Ta(NtBu)(NEt2)3 adsorbed on hydroxylated wurtzite ZnO(0001), with 5.6 bridging OH per nm², molecular adsorbate, areal density 0.69 nm⁻² by r2SCAN+rVV10 (remark: partly dissociated, with a bond stretched by over 18%; the slab has an unscreened polarization field; a bond of the surface opens) => shortest bond from adsorbate Ta to surface O 2.19 angstrom, shortest bond from adsorbate N to surface Zn 2.08 angstrom, largest Δd(Ta-N) on adsorption 0.366 angstrom, largest Δd(C-N) on adsorption 0.023 angstrom, largest Δd(C-H) on adsorption 0.018 angstrom